Calculated properties

amorphous InGaZnO4 of low density (4.75 g/cm³), Zn atom (bonded to 4 O; 3.94 Å from the defect) at interstitial H (charge -1; as a hydroxyl; nearest metals Ga at 2.4 Å, Zn at 2.6 Å, In at 2.6 Å, Ga at 3.0 Å and Ga at 3.1 Å) by LAK on r2SCAN geometries (remark: such values missed their lab check; a learned potential made the glass; metals trap two of the electrons, and in HSE06 such forms are almost never as stable as charge +1; includes a lasting rearrangement of the glass) => C_Q (e²qQ/h) of ⁶⁷Zn 23.5 MHz